Simulation summary

SiO₂ (space group Ibam, no. 72)
functional: HSE
calculated band gap: 7.62 eV
measured: SiO2 (phase not stated): band gap 9.0 eV (300 K)

Si₈Se₇S (space group P1̄, no. 2)
functional: HSE
calculated band gap: 0.55 eV

Ag₄HgGe₂S₇ (space group Cc, no. 9)
functional: DD-r²SCANH with spin-orbit coupling
calculated band gap: 1.78 eV

Mg₃MoO₆ (space group R3̄, no. 148)
functional: r²SCAN+U
calculated band gap: 2.88 eV

CuPdS₂ (space group Pmna, no. 53)
functional: HSE
calculated band gap: 0.00 eV

Ti₃Cu₂ (space group I4/mmm, no. 139)
functional: r²SCAN
calculated band gap: 0.00 eV

Ti₃AlC₂ (space group P6₃/mmc, no. 194)
functional: HSE
calculated band gap: 0.00 eV
measured: band gap 0 eV (MAX phase, a metal, no gap)

AgCu₂SbS₄ (space group I4̄2m, no. 121)
functional: HSE
calculated band gap: 0.70 eV